Compound	Symmetry	System	Functional	ΔEf [eV]
ZrMoZn4	F-43m	neutral Zn-on-Zr antisite, 24-atom cell, from the pure elements	r2SCAN+SOC	2.9